{"compound": "zinc-blende SiGe", "system": "manganese atom occupying a silicon lattice site (MnSi), an ordered alloy, charge -2, spin 5/2, about Td symmetry, nucleus: Ge with 4 Si at 2.39 to 2.41 Å, 6.06 Å from the atom with the most spin, mean of 12 alike", "method": "DD-PBE0 on HSE06 geometries", "remark": "the isotropic part lacks core polarization", "isotropic ⁷³Ge hyperfine constant [MHz]": -1.35, "⁷³Ge axial hyperfine parameter b (defined by A∥ = a + 2b) [MHz]": -0.12}
{"compound": "(101) surface of α-cristobalite SiO2 with 4.9 Q³ silanols/nm²", "system": "band of the O-H stretch of weakly hydrogen-bonded OH bonded to Si (the higher in wavenumber of 2 such; one mode per cell) at the reacting site after the step O-SiMe3* + MoO2Cl2 → O-MoO2Cl* + SiMe3Cl (earlier: SiMe3(NMe2) binds at O-H and loses NMe2 as HNMe2), 1.6 nm² cell", "method": "r²SCAN+rVV10", "remark": "such values missed their lab check in r2SCAN+rVV10; the product may have lower forms", "harmonic wavenumber [1/cm]": 3776, "harmonic frequency with H replaced by D [1/cm]": 2751}
{"compound": "uncharged 180° domain wall in an NbOI2-type monolayer of NbOClBr (Cl and Br on alternate bridges, with the metals paired across Cl)", "system": "started between two pairs of chains, two walls per 4 cells", "method": "LDA", "remark": "not checked against measurements; the wall may be at a saddle, and functionals differ widely", "σDW (negative if stripe domains are more stable) [meV/Å]": 0.02, "width of the domain wall from the steepest gradient between rows [angstrom]": 4.1, "maximum polar displacement between domain walls normalized to the single-domain value": 0.99}
{"compound": "Ga vacancy (V_Ga) near the heterojunction of pseudomorphic Al0.25Ga0.75N with GaN(0001)", "system": "1.0 Å into the GaN from interface 1, the Ga face, (0001), of GaN against Al0.25Ga0.75N, at a site bonded to 4 N", "method": "HSE06", "remark": "one site in one model; this method missed its lab check", "isotropic hyperfine coupling constant A_iso of the 14N nucleus with the most spin density, charge state -2 [MHz]": 38.2}
{"compound": "zircon-type hafnium silicate", "system": "vacancy–titanium complex (VO–TiHf), charge +2", "method": "r²SCAN", "remark": "such values missed their lab check", "initial-state chemical shift of the oxygen 1s binding energy for one atom 3.3 Å from the centre of the defect, referenced to the perfect lattice [eV]": 0.54, "initial-state ΔEB(O 1s), defective minus perfect crystal, for a single atom 3.4 Å from the defect centre (lower signed value of 2 site types there) [eV]": 0.38, "initial-state ΔEB(O 1s) w.r.t. perfect crystal (one atom at r = 3.4 Å from defect center, higher-valued of 2 site types at this r) [eV]": 0.55, "initial-state chemical shift of the oxygen 1s binding energy for one atom 3.5 Å from the centre of the defect, referenced to the perfect lattice [eV]": 0.39, "initial-state chemical shift of the silicon 2p binding energy for one atom 3.6 Å from the centre of the defect, referenced to the perfect lattice [eV]": 0.95, "initial-state chemical shift of the oxygen 1s binding energy for one atom 3.6 Å from the centre of the defect, referenced to the perfect lattice [eV]": 1.05}
{"compound": "bare Mo(110)", "system": "O atom (bonded to C; one of 2 alike) of intact adsorbed dicobalt hexacarbonyl tert-butylacetylene, coverage 0.65 per nm²", "method": "PBEsol ΔSCF on r²SCAN+rVV10 geometries", "remark": "its lab check passed, but had no case like this; partly dissociated, with a bond stretched by over 18%; a charge-transfer final state, so the main line may lie higher", "O 1s core-level binding energy (CLBE, Fermi-level reference, aligned to one measured peak) [eV]": 532.63}
{"compound": "the gas-phase abstraction Mo((CH3)3CN)2Cl2 + CH3 → Mo((CH3)3CN)2Cl + CH3Cl", "method": "PBE0-D3(BJ)//ωB97X-D3(BJ)", "remark": "the same calculation in ωB97M-V missed its lab check on activation energies", "298 K activation enthalpy for the doublet channel measured from the separated-reactant asymptote [kJ/mol]": 71.7}
{"compound": "a-In-Ga-O (cation ratio In:Ga = 2:1)", "system": "O atom (bonded to 3 In; 3.49 Å from the defect) at an O vacancy (charge 0; the missing O was bonded to 2 In and 1 Ga; nearest metals In at 1.9 Å, In at 2.1 Å, Ga at 2.2 Å, In at 3.6 Å and In at 3.6 Å)", "method": "HSE06 on r²SCAN geometries", "remark": "such values missed their lab check; a learned potential made the glass; it may ionize in a larger cell", "NQCC C_Q for ¹⁷O [MHz]": 6.21}